At the r²SCAN level, the metal with the most spin at an O vacancy holding one H (charge 0; with one electron trapped on metals) in InGaZnO4 quenched into the amorphous state at 270 K ps⁻¹ (remark: not checked against measurements; a learned potential made the glass; this method's Ga and In couplings were 30 to 70% too small in two measured radicals; the isotropic part lacks core polarization; such forms are almost never the stable ones; some sites may ionize in a larger cell; some sites aren't minima in HSE06) shows an isotropic ¹¹⁵In hyperfine coupling (mean over 8 sites where that is In) of 5183 MHz, an isotropic part of the ¹¹⁵In hyperfine tensor (lowest across 8 sites where the atom concerned is In) of 3117 MHz, a maximum ¹¹⁵In a_iso across the 8 sites where that metal is indium of 7105 MHz, a scatter (1σ) of the isotropic ¹¹⁵In hyperfine coupling (over 8 sites where that is In) of 1288 MHz, an isotropic ¹¹⁵In hyperfine coupling (mean over the 3 sites where it's bonded to 3 O) of 5115 MHz and an isotropic ¹¹⁵In hyperfine coupling (mean over the 3 sites where it's bonded to 4 O) of 6259 MHz.
At the r2SCAN on r2SCAN+rVV10 geometries level, a C atom (in a molecule with no bond to the surface; bonded to H, N and C; one of 2 alike) of intact adsorbed pyridine on α-cristobalite SiO2(101) with 4.9 Q³ silanols/nm² (coverage 0.61 per nm²) shows a ground-state q_Bader(C) of 0.57 e, a Bader charge of C with the core hole (hole charge included) of -0.69 e, a core-hole-induced increase in the adsorbate's Bader electron count (overestimates CT) of 0.08 and a range of initial-state C 1s core-level shifts among like atoms (max − min) of 0.09 eV.
According to RPBE on rescaled r2SCAN geometries, AlTi2C in P63/mmc has a formation energy of -0.73 eV per atom.
At the HSE06-D3//r2SCAN+rVV10 level, MeOH adsorbed on bare monoclinic HfO2(001) (coverage 0.95 per nm², intact) (remark: the surface is metastable, as it has a lower form; at best metastable, as a reacted form is lower in r2SCAN+rVV10) shows an E_ad (negative values indicate attraction to the surface) of -1.69 eV.